Simulation summary

Compound, Space group, Theory, Result
Cs₆CaCl₈, No. 148, r²SCAN, r2SCAN gap without the coupling 5.51 eV
NbV₂Al, No. 123, r²SCAN, magnetic moment 0.00 μB/atom
Cd₂PaVO₆, No. 146, r²SCAN, field gradient Vzz (V) 8.02 ×10²¹ V/m²; field gradient's asymmetry (V) 0.00; quadrupole coupling size (V) 10.1 MHz; highest NQR line (V) 2.16 MHz
Sc₂IrAgGa₄, No. 38, r²SCAN, plasma frequency 3.74 eV; rms Fermi velocity 4.77 ×10⁵ m/s; resistivity times mean free path 17.8 ×10⁻¹⁶ Ω m²; lowest plasma frequency 3.00 eV; highest plasma frequency 4.61 eV; resistivity times mean free path along best axis 12.3 ×10⁻¹⁶ Ω m²
LiCrV(P2O7)2, P1, r²SCAN+U shifted to the HSE06 gap, onset of direct absorption at 1 per μm 2.89 eV; calculated onset above band gap 0.30 eV; onset of direct absorption at 10 per μm 4.29 eV; direct absorption at 589 nm 0.00 per μm; efficiency of an ideal solar cell 0.5 μm thick by direct absorption 6.0 %
Sr₈As₅Cl, No. 82, r²SCAN+rVV10, electron mass (in the ab plane) 0.58 m_e; electron mass (along c) 0.18 m_e
Nb₁₄RhIr, No. 65, r²SCAN, formation energy -0.18 eV/atom
KLuGeS₃, No. 11, r²SCAN+rVV10, electron density of states mass 1.9 m_e; effective density of conduction states at 300 K 6.6e+19 per cm³; distance to the next conduction band 0.73 eV; hole mass 0.97 m_e; hole density of states mass 3.0 m_e; effective density of valence states at 300 K 1.3e+20 per cm³
Pd₃Pt₂Zn, No. 65, r²SCAN, states at Fermi level with spin-orbit coupling 0.87 per eV per atom
BaCa₃Cu, No. 221, r²SCAN, shear modulus 13.3 GPa; Young's modulus 32.7 GPa; Poisson ratio 0.23; density 2.67 g/cm³; hydrostatic bulk modulus 20.1 GPa; universal anisotropy index 0.20
AgNb₄O₉(AsO₄), No. 63, r²SCAN, distance to the next valence band 0.00 eV
C₁₀H₁₁N₃OS, No. 2, r²SCAN+rVV10, volume 9.7 Å³/atom